Task: estimate the rev-vdW-DF2 result for Pt$_2$Si$_3$ [P6$_3$/mmc] (remark: has imaginary modes).
Answer: nearest-neighbor Pt-Pt distance 2.732 angstrom, shortest platinum-silicon distance 2.431 angstrom and nearest-neighbor Si-Si distance 2.769 angstrom

Task: estimate the r²SCAN+rVV10 result for a C atom (bonded to H, O and 2 C) of intact adsorbed iPrOH on bare Rh(111) (coverage 1.01 per nm²).
Answer: r(C-H) 1.11 angstrom, r(C-O) 1.46 angstrom, r(C-C) 1.51 angstrom and vertical distance above the highest heavy atom of the adsorbate-free surface 3.0 angstrom

Task: estimate the ωB97M-V//PBE0-D3(BJ) result for the gas-phase reaction ZrCp2Cl2 + NH3 → ZrCpCl2(NH2) + CpH (remark: not checked against measurements).
Answer: enthalpy change of the reaction at 298 K 86.6 kJ/mol, Δ$_r$G (298 K, 1 bar) 74 kJ/mol, Δ$_r$G (500 K, 1 bar) 65 kJ/mol and Δ$_r$G (700 K, 1 bar) 56 kJ/mol

Task: estimate the LAK ΔSCF on r²SCAN geometries result for an O atom (bonded to 3 W at 2.04 to 2.20 Å; 1.3 Å outside the electrode's outer plane) in a stack of amorphous Al2O3 between W(110) electrodes with 6.2 more O per nm² (remark: atoms' shifts narrowly missed their lab check; one small model of the interface; the stack has a lower, rebuilt form; the oxide's binding energies are probably too high).
Answer: O 1s core-electron binding energy (CEBE) from the Fermi level, with one-line calibration to experiment 530.63 eV

Q: What does PBE0-D3(BJ)//ωB97X-D3(BJ) give for the gas-phase ion-pair formation e⁻ + Fe(CO)4(CNMe) → Fe(CO)3(CNMe)⁻ + CO⁺ + e⁻ (CNMe: methyl isocyanide) (remark: not checked against measurements; the double hybrid and the other functionals disagree)?
A: The 0 K thermochemical threshold energy is 13.95 eV.

Q: What does LAK on r²SCAN geometries give for an O atom (bonded to 1 In and 3 Zn at 1.96 to 2.35 Å) in amorphous InGaZnO_x (In/Ga/Zn molar ratio 4/1/1) (pristine, quenched model 3) (remark: such values missed their lab check; a learned potential made the glass)?
A: The C_Q(¹⁷O) is 1.64 MHz.

Q: What does harmonic transition-state theory on RPBE//rev-vdW-DF2 give for ZnI* dissociation to Zn* and I* on the Mo(110) surface (remark: a bond is so stretched that an adsorbate may be little more than its pieces; the path may rise further; the barrier may be far too high, as the path may not begin at the reactant's lowest pose; the path may not begin at the reactant's pose; only an estimate, as no saddle converged)?
A: The log10(k$_f$/s⁻¹) at 200 °C is 6.4, the log10(k$_f$/s⁻¹) at 300 °C is 7.4 and the log10(k$_f$/s⁻¹) at 400 °C is 8.1.

Q: What does DD-PBE0 on HSE06 geometries give for a pair made of a C dopant on a Si site and a Ga dopant on a Si site in alpha-quartz SiO$_2$ [P3$_2$21] (charge 0, spin 1/2, about C1 symmetry, nucleus: Ga with 4 O at 1.77 to 1.95 Å, part of the defect, 3.55 Å from the atom with the most spin)?
A: The nuclear quadrupole coupling constant (NQCC) of gallium-69 is 54.3 MHz and the site spin magnetisation (Voronoi-cell integration) is 0.000 electrons.

Task: estimate the vdW-DF2 result for HI on unpassivated NiSi(010) in Pnma notation (short axis = b) (adsorbed as the whole molecule, 0.89 per square nanometre) (remark: not checked against measurements; the thin slab distorts; at best metastable, as a reacted form is lower in r2SCAN+rVV10).
Answer: energy of adsorption, negative when adsorption is favorable -0.30 eV

Task: estimate the r²SCAN+rVV10 result for a 6-atom Mo cluster on bare TiC(100) (lowest form found, unreacted with the surface) (remark: this method missed its lab check; rests on an intact structure that is metastable against reacting with the surface).
Answer: E_3 + E_3 − E$_N$ (adsorbed clusters, N the total number of atoms) 3.15 eV

Task: estimate the HSE06 on r²SCAN geometries (VASP) result for V on Si's site at the intrinsic stacking fault on (111) in SiC [F$\bar{4}$3m] (charge state +1) (remark: not checked against measurements; uncertain by about 0.01 eV from the potential step across the fault).
Answer: dopant segregation energy at the site closest to the fault plane, taken from the side of the polar fault with the lower dopant energy, negative values meaning segregation is favored 0.136 eV and dopant segregation energy at the most favorable site near the fault, taken from the side of the polar fault with the lower dopant energy, negative values meaning segregation is favored 0.037 eV

Q: What does DFT-HSE06 give for a pair made of a substitutional N atom and the H interstitial in cubic diamond (C) (charge +1, spin 1/2, about C3v symmetry, nucleus: C with 1 H at 1.20 Å and 3 C at 1.48 Å, with the most spin)?
A: The ¹³C Fermi contact term a is 79.8 MHz, the ¹³C anisotropic hyperfine parameter b (A∥ = a + 2b) is 65.0 MHz, the site spin magnetisation (Voronoi-cell integration) is 0.413 electrons, the l = 0 projected spin population in the atom's PAW sphere is 0.023 electrons and the N$_p$↑ − N$_p$↓ in the atom's PAW sphere is 0.350 electrons.

Q: What does DFT-r2SCAN give for an O atom (bonded to 1 In, 1 Ga and 1 Zn at 1.84 to 2.13 Å) (the lower in coupling of 2 such) in am-InGaZnO$_4$ (pristine, quenched model 5) (remark: such values missed their lab check; a learned potential made the glass)?
A: The C_Q(¹⁷O) is 3.64 MHz and the EFG asymmetry parameter η is 0.68.

Q: What does DFT-HSE06 give for a Si dangling bond (backed by two Si and one O) near the interface of SiO2 on Si(001) under 1.5% biaxial compression (0.8 Å deep in Si, measured from interface 2) (remark: one site in one model; this method failed its lab check)?
A: The vertical transition level relative to the Si valence band maximum, q = +1 → 0 is 0.75 eV, the ionic relaxation energy in charge state 0 after a vertical transition from charge state +1 is 0.28 eV, the vertical transition level relative to the Si valence band maximum, q = 0 → +1 is 0.00 eV, the ionic relaxation energy in charge state +1 after a vertical transition from charge state 0 is 0.47 eV and the offset ΔQ of the potential energy minima in the configuration coordinate diagram, +1/0 is 3.2 amu^½ Å.

Q: What does DFT-HSE06 give for the F interstitial in monoclinic ZrO$_2$ [P2$_1$/c] (remark: a lower state may be missing; the guest may have taken a host atom's site; this method missed its lab check)?
A: The highest thermodynamically stable charge state is 3 e.

Task: estimate the transition-state theory on PBE0-D3(BJ) with Lindemann falloff result for the gas-phase reaction SiH3OCH(CH2N(CH3)2)(CH3) → CH3N(CH3)CH2C(CH3)O + SiH4 (remark: the same calculation in ωB97M-V missed its lab check on main-group rates).
Answer: log10 of the first-order rate constant in s⁻¹ at 300 °C under 100 Pa of N$_2$ -9.5

Task: estimate the ωB97M-V without VV10//ωB97X-D3(BJ) result for gaseous SnMe2(OMe) (name: methoxodimethyltin) (remark: not checked against measurements).
Answer: static isotropic electronic polarizability α$_{iso}$ 13.4 Å³

Task: estimate the LAK on r²SCAN geometries result for an In atom (bonded to 5 O at 2.08 to 2.17 Å) in amorphous InGaZnO_x (In/Ga/Zn molar ratio 4/2/3) (pristine, quenched model 4) (remark: such values missed their lab check, which had only other elements; a learned potential made the glass; the sign means little, as η is near 1).
Answer: ¹¹⁵In C_Q -230 MHz

Q: What does RPBE//rev-vdW-DF2 give for the reaction Mo((CH3)3CN)2(N(CH3)2)2(NH2)* → Mo((CH3)3CN)2(N(CH3)2)(NH2)* + N(CH3)2* on Mo/N-terminated β-Mo2N(001)?
A: The transition-state energy relative to the adsorbed reactant is 0.11 eV.

Q: What does r²SCAN+rVV10 give for a single Au atom on unsupported pristine monolayer hexagonal BN at 6% equibiaxial tensile strain (adsorption site, 72-atom periodic sheet)?
A: The ε$_{HOMO}$ relative to E$_{vac}$ on the atom's side is -5.24 eV and the lowest unoccupied level relative to vacuum on the atom side is -3.74 eV.

Task: estimate the DFT-r2SCAN result for the 11 O atoms (those within 4 Å of the defect) at an O vacancy (charge 0; the missing O was bonded to 3 In; nearest metals In at 1.9 Å, In at 2.0 Å, In at 2.3 Å, In at 3.5 Å and In at 3.8 Å) in amorphous In-Ga-Zn oxide (In:Ga:Zn = 10:1:1) (remark: not checked against measurements; a learned potential made the glass; it may ionize in a larger cell).
Answer: initial-state contribution to the mean oxygen 1s binding-energy shift from the same atoms in the absence of the defect 0.08 eV

Q: What does r²SCAN + SOC + Boltzmann transport with a constant mean free path give for Chevrel-phase LaMo$_6$S$_8$ (geometry optimized at the r²SCAN level) (remark: the same calculation in r2SCAN missed its lab check; so anisotropic that a polycrystal's value can lie far from the mean)?
A: The apparent carrier concentration from the magnitude of the mean Hall coefficient at 295 K is 0.441 ×10²² cm⁻³ and the 295 K Hall mobility per nm of MFP is 2.83 cm2/V·s.

Task: estimate the PBE0-D3(BJ) result for the gas-phase reaction AsFCl2 → AsCl2 + F.
Answer: bond dissociation energy at 298 K (as an enthalpy) 427.6 kJ/mol and entropy of reaction at 298 K and 1 bar 135 J/(mol K)

Q: What does r²SCAN + Boltzmann transport give for Ni/Si-terminated L12 Ni3Si(100) with a flat, clean surface ((1×1) surface cell) (remark: this method missed its lab check on pure metals)?
A: The drift-momentum loss fraction 1 − p on electron scattering (specular = 0) is 0.016, the Δρ·d per surface, thick-film limit is 0.51 μΩ cm nm, the unrelaxed 1 − p, with p the Fuchs specularity parameter (0 for specular reflection) is 0.007 and the Δρ·d per surface, thick-film limit, p = 0 is 32.96 μΩ cm nm.